We ran transition-state theory on optB88-vdW//r²SCAN+rVV10 on the reaction O-[C2H6ClSi]* + MoO2Cl2 → O-MoOCl2(O[C2H6ClSi])* at a full inhibitor layer of dichlorodimethylsilane (bound by SiMe2Cl2 + H* → SiC2H6Cl* + HCl; 2.8 per nm²) on a-SiO<sub>2</sub> (4.1 OH/nm²) (lateral cell area 1.45 nm², under 10 Pa of gas) (remark: not checked against measurements; one patch of a glass that a learned potential made; the slab has a lower form; with estimated vibrations) and found that its decadic logarithm of the rate coefficient in s⁻¹ for reaction out of the adsorbed state at 400 °C is 0.3. We ran transition-state theory on rev-vdW-DF2//r²SCAN+rVV10 on the reaction O-[C4H12NSi]* + Hf(NMe2)4 → O-Hf(NMe2)3* + [C4H12NSi]NMe2 (Hf(NMe2)4 = tetrakis(dimethylamido)hafnium) at a full inhibitor layer of bis(dimethylamino)dimethylsilane (bound by SiMe2(NMe2)2 + H* → SiC4H12N* + C2H7N; 2.0 per nm²), less one molecule per cell, on β-Si3N4(0001) with 6.0 OH and 6.0 NH per nm² (1.50 nm² cell, gas at 10 Pa) (remark: not checked against measurements; a structure isn't fully relaxed; an upper limit; from a constrained structure, not a true saddle; the slab has a lower form; the true top may be higher; with estimated vibrations) and found that its decadic logarithm of the rate coefficient in s⁻¹ for reaction out of the adsorbed state at 250 °C is -7.0. We ran transition-state theory on rev-vdW-DF2//r²SCAN+rVV10 on the reaction [C4H10N]* + HfCl4 → Cl* + [C4H10N]HfCl3 at a full inhibitor layer of butylamine (bound by BuNH2 + OH* → C4H10N* + H2O; 4.2 per nm²) on a-HfO<sub>2</sub> (6.7 OH/nm²) (lateral cell area 1.19 nm², under 10 Pa of gas) (remark: not checked against measurements; one patch of a glass that a learned potential made; with estimated vibrations) and found that its decadic logarithm of the rate coefficient in s⁻¹ for reaction out of the adsorbed state at 250 °C is 6.0. We ran transition-state theory on HSE06-D3(BJ)//r²SCAN+rVV10 on the reaction Ru(tmm)(CO)3 → Ru(tmm)(CO)2* + CO (Ru(tmm)(CO)3 = tricarbonyl(trimethylenemethane)ruthenium) at a full inhibitor layer of butylphosphonic acid (bound by BuPO3H2 + OH* → PC4H10O3* + H2O; 5.4 per nm²) on amorphous Al2O3 with 7.2 OH per nm² (1.11 nm² cell, gas at 10 Pa) (remark: not checked against measurements; a structure isn't fully relaxed; a surface atom is drawn up, over an unknown barrier; from a constrained structure, not a true saddle; one patch of a glass that a learned potential made; the reference layer relaxed to a lower form; the slab has a lower form; with estimated vibrations) and found that its decadic logarithm of the rate coefficient in s⁻¹ for reaction out of the adsorbed state at 250 °C is -139.2.